a mean-field microkinetic model on RPBE//rev-vdW-DF2 (worse than guessing on published processes) predicts that the (MeCp)Ir(CHD)–purge–N2O–purge sequence for thermal ALD of Ir on Ir(111) (doses: 10 Pa for 2 s then 100 Pa for 10 s, with 5 s purges, chd: 1,3-cyclohexadiene) (remark: this model missed its lab check; the model has no sink for the precursor's carbon, so any that stays limits growth; no growth of Ir; that may be false, as this functional puts deposition too far uphill) has a net Ir growth per cycle (100 °C) of 0.00 atoms/nm², a net Ir growth per cycle (200 °C) of 0.00 atoms/nm² and a net Ir growth per cycle (300 °C) of -0.074 atoms/nm².